Within MACE-MPA-0 (machine-learned potential), orthorhombic La₃Si₂N₃O₄ (space group Immm) is found to have a mean atomic volume of 12 Å³/atom.
Within PBE, B2 TiCu (space group Pm-3m) is found to have a net magnetization of 0.4 μB/atom.
Within PBE, Ta3NbC4 (space group Pmm2) (+0.5% uniaxial strain along [001]) is found to have a unit cell dimension a of 3.050 Å, a unit-cell parameter b of 5.751 Å, a cell parameter along the c axis of 5.320 Å, a calculated density of 12.17 g/cm³, a mean nearest-neighbour distance of 2.275 Å and a shortest Nb–neighbor distance in the first coordination shell of 2.281 Å.
trigonal TaNbCr₂Al₂C₂ (space group P3m1) was studied in PBEsol, where its density of states within about 0.2 eV of the Fermi energy equals 0.517 states/eV per atom.